crystal & space group & system & experimental value & theory & result \\
\hline
BeHg2ZnTe4 & Pmm2 & - & - & SevenNet-0 (machine-learned potential) & G$_H$ 12.32 GPa; E$_{VRH}$ 33.48 GPa \\
HfCoSi & F$\bar{4}$3m, #216 & -1.5% biaxial strain in the (110) plane & - & LDA & density of states within about 0.2 eV of the Fermi energy 1.689 states/eV per atom; Fermi velocity averaged over the Fermi surface 1.622 10⁵ m/s; degree of spin polarisation around E$_F$ -9.15 %; maximum site-projected spin moment 0.234 μ_B \\
ZnO & P6$_3$mc, #186 & - & ZnO (wurtzite, P63mc): bulk modulus 139 GPa (low-temperature limit) & rigid-ion Morse (force field) & compression modulus 152 GPa \\
CuNiSn$_2$ & P$\bar{3}$m1, #164 & on the lattice of AgNiSn2 & - & r2SCAN+rVV10 & calculated electronic band gap 0.0 eV \\